In3Ga2AlAs3N3 [P3m1, no. 156]; DFT-LDA (remark: doubtful: it includes the strain energy of another functional's geometry); energy of mixing from In3Ga2AlAs6 and In3Ga2AlN6 in the P3m1 structure: 239.9 meV/atom